First-principles data

formula, symmetry, functional, result
BiMgF6, P-31c, r2SCAN, mean Bader charge (Bi) 2.60 e; mean Bader charge (Mg) 1.80 e; mean Bader charge (F) -0.73 e
K4CrBr6, C2/c, r²SCAN+U+rVV10, mean Bader charge (K) 0.85 e; mean Bader charge (Cr) 1.27 e; mean Bader charge (Br) -0.78 e
La4ScZn, P4/mmm, r2SCAN, mean Bader charge (La) 0.37 e; mean Bader charge (Sc) -0.21 e; mean Bader charge (Zn) -1.25 e
CeEuB8, Cmmm, r2SCAN, mean Bader charge (Ce) 1.64 e; mean Bader charge (Eu) 1.43 e; mean Bader charge (B) -0.38 e
K2Cr2O7, C2/c, r2SCAN, mean Bader charge (K) 0.90 e; mean Bader charge (Cr) 2.18 e; mean Bader charge (O) -0.88 e
V2Co3Pt, Cmmm, r2SCAN, mean Bader charge (V) 1.03 e; mean Bader charge (Co) -0.30 e; mean Bader charge (Pt) -1.17 e
Sr3Ni, Pnma, r2SCAN, mean Bader charge (Sr) 0.83 e; mean Bader charge (Ni) -2.48 e
Y3Pd7Ag2, R-3m, r2SCAN, mean Bader charge (Y) 1.74 e; mean Bader charge (Pd) -0.66 e; mean Bader charge (Ag) -0.29 e
LuOAt, P4/nmm, r²SCAN+rVV10, mean Bader charge (Lu) 2.11 e; mean Bader charge (O) -1.43 e; mean Bader charge (At) -0.68 e
La6SnP4, Cmcm, r²SCAN+rVV10, mean Bader charge (La) 1.51 e; mean Bader charge (Sn) -1.86 e; mean Bader charge (P) -1.80 e
La6CoIr2Pd, R3, r2SCAN, mean Bader charge (La) 1.14 e; mean Bader charge (Co) -1.48 e; mean Bader charge (Ir) -1.96 e; mean Bader charge (Pd) -1.45 e
C14 Laves phase CsNa2, P63/mmc, r2SCAN, mean Bader charge (Cs) 0.50 e; mean Bader charge (Na) -0.25 e
SrCa2Au4, Immm, r2SCAN, mean Bader charge (Sr) 1.47 e; mean Bader charge (Ca) 1.41 e; mean Bader charge (Au) -1.07 e
NbMnRuIr, F-43m, r2SCAN, mean Bader charge (Nb) 1.44 e; mean Bader charge (Mn) 0.79 e; mean Bader charge (Ru) -0.75 e; mean Bader charge (Ir) -1.49 e
Y3Ag2Sn4, C2/m, r2SCAN, mean Bader charge (Y) 1.60 e; mean Bader charge (Ag) -0.58 e; mean Bader charge (Sn) -0.91 e
C6H4BF3N2Se, P-1, r²SCAN+rVV10, mean Bader charge (C) 0.18 e; mean Bader charge (H) 0.10 e; mean Bader charge (B) 2.48 e; mean Bader charge (N) -1.29 e; mean Bader charge (Se) 1.20 e; mean Bader charge (F) -0.86 e
Mo12NiSi3, Pmmm, r2SCAN, mean Bader charge (Mo) 0.21 e; mean Bader charge (Ni) -0.57 e; mean Bader charge (Si) -0.64 e
Rh2Al, Cmcm, r2SCAN, mean Bader charge (Rh) -1.07 e; mean Bader charge (Al) 2.13 e
C13H14Br2, P-1, r²SCAN+rVV10, mean Bader charge (C) -0.05 e; mean Bader charge (H) 0.05 e; mean Bader charge (Br) -0.08 e
CaYIn2Te4, P2/m, r²SCAN+rVV10, mean Bader charge (Ca) 1.45 e; mean Bader charge (Y) 1.82 e; mean Bader charge (In) 0.65 e; mean Bader charge (Te) -1.14 e
Ni2Pt2Cu, Immm, r2SCAN, mean Bader charge (Ni) 0.27 e; mean Bader charge (Pt) -0.35 e; mean Bader charge (Cu) 0.16 e
Sc6PdGa3, P21/m, r2SCAN, mean Bader charge (Sc) 1.31 e; mean Bader charge (Pd) -2.35 e; mean Bader charge (Ga) -1.84 e
MnRuIrSn, F-43m, r2SCAN, mean Bader charge (Mn) 0.90 e; mean Bader charge (Ru) -0.54 e; mean Bader charge (Ir) -1.17 e; mean Bader charge (Sn) 0.81 e
NaCl-type tin monoarsenide, -, r2SCAN, mean Bader charge (Sn) 0.74 e; mean Bader charge (As) -0.74 e
Ag3OsCl8, C222, r²SCAN+rVV10, mean Bader charge (Ag) 0.68 e; mean Bader charge (Os) 1.57 e; mean Bader charge (Cl) -0.45 e
Mg2PtZn6, C2/m, r2SCAN, mean Bader charge (Mg) 1.59 e; mean Bader charge (Pt) -2.11 e; mean Bader charge (Zn) -0.18 e
HfPdAu, I4mm, r2SCAN, mean Bader charge (Hf) 1.86 e; mean Bader charge (Pd) -0.82 e; mean Bader charge (Au) -1.05 e
Mn2Sc2O7, Fd-3m, r²SCAN+U, mean Bader charge (Mn) 2.04 e; mean Bader charge (Sc) 2.15 e; mean Bader charge (O) -1.20 e
CaNi2Al, Pmmn, r2SCAN, mean Bader charge (Ca) 1.38 e; mean Bader charge (Ni) -1.42 e; mean Bader charge (Al) 1.46 e
Y5Rh2Ir, Pbam, r2SCAN, mean Bader charge (Y) 1.50 e; mean Bader charge (Rh) -2.35 e; mean Bader charge (Ir) -2.82 e
Sr2IrZn7, P-4m2, r2SCAN, mean Bader charge (Sr) 1.37 e; mean Bader charge (Ir) -1.16 e; mean Bader charge (Zn) -0.23 e
Sc3Cu9Ga2, Immm, r2SCAN, mean Bader charge (Sc) 1.63 e; mean Bader charge (Cu) -0.52 e; mean Bader charge (Ga) -0.09 e